Computed values

monoclinic zirconium(IV) oxide [P2₁/c], (Si_Zr + Ca_Zr) complex, charge -2, C1 symmetry, atom: the defect's Si, with 4 O as neighbours
functional: DFT-r2SCAN
Einstein frequency along the stiffest axis (all other atoms fixed): 641 cm-1
ν̃_E (intermediate-stiffness axis, all other atoms fixed): 614 cm-1
Einstein wavenumber along the softest principal axis (all other atoms fixed): 554 cm-1

zincblende boron nitride, (V_B + Si_B) complex, charge -2, Cs symmetry, atom: the defect's Si, with 4 N as neighbours
functional: PBEsol at r2SCAN's lattice
Einstein frequency along the stiffest axis (all other atoms fixed): 773 cm-1

4H-carborundum, (S_C + B_C) complex, 4H polytype, charge 0, C1 but nearly Cs symmetry, atom: the defect's B, with 4 Si as neighbours
functional: DFT-r2SCAN
Einstein frequency along the stiffest axis (all other atoms fixed): 861 cm-1
ν̃_E (intermediate-stiffness axis, all other atoms fixed): 820 cm-1
Einstein wavenumber along the softest principal axis (all other atoms fixed): 778 cm-1

wurtzite AlN [P63mc], S on N's site next to interstitial N, charge 0, Cs symmetry, atom: the defect's S, with 1 N and 4 Al as neighbours
functional: DFT-r2SCAN
Einstein frequency along the stiffest axis (all other atoms fixed): 564 cm-1
ν̃_E (intermediate-stiffness axis, all other atoms fixed): 509 cm-1
Einstein wavenumber along the softest principal axis (all other atoms fixed): 188 cm-1

cubic Y2O3 [Ia-3], Al on Y's site next to F on O's site, charge +1, C1 symmetry, atom: the defect's F, with 3 Y and 2 O as neighbours
functional: DFT-r2SCAN
Einstein frequency along the stiffest axis (all other atoms fixed): 407 cm-1
ν̃_E (intermediate-stiffness axis, all other atoms fixed): 290 cm-1
Einstein wavenumber along the softest principal axis (all other atoms fixed): 203 cm-1